DFT results

According to r2SCAN+rVV10, CaCd2Br6 (C2/m) has a mean atoms-in-molecules (AIM) charge on Ca of 1.55 e, a mean atoms-in-molecules (AIM) charge on Cd of 1.08 e and a mean atoms-in-molecules (AIM) charge on Br of -0.62 e.